Calculated properties

According to HSE06 on r2SCAN+rVV10 geometries, the tetragonal polymorph of HfO2 (P42/nmc) with 3.12% of its cation sites taken by Al and 3.12% by V (zero pressure, one Hf30AlVO64 SQS) (remark: the same calculation in r2SCAN+rVV10 missed its lab check; the tetragonal cell is distorted, and is tetragonal only on average) has a total energy difference with respect to the polar Pca2_1 polymorph of 21.0 meV per formula unit.
At the GGA-PBEsol level, antipolar o-ZrO2 (Pbca) with 6.25% of cation sites occupied by Ca and 12.5% by Nb (zero pressure, one Zr26Nb4Ca2O64 SQS) (remark: not checked against measurements) shows a total energy difference with respect to the polar Pca2_1 polymorph of -8.2 meV per formula unit.
At the HSE06 on r2SCAN+rVV10 geometries level, monoclinic (P21/c) Hf0.5Zr0.5O2 with S on 1.56% of the anion sites (stress-free, one quasi-random Hf16Zr16O63S cell) (remark: not checked against measurements) shows a total energy difference with respect to the polar Pca2_1 polymorph of -64.5 meV per formula unit.
At the HSE06 on r2SCAN+rVV10 geometries level, the tetragonal polymorph of HfO2 (P42/nmc) with 6.25% of its cation sites taken by Sr and 6.25% by W (zero pressure, one Hf28Sr2W2O64 SQS) (remark: the same calculation in r2SCAN+rVV10 missed its lab check; the tetragonal cell is distorted, and is tetragonal only on average) shows a total energy difference with respect to the polar Pca2_1 polymorph of -1.9 meV per formula unit.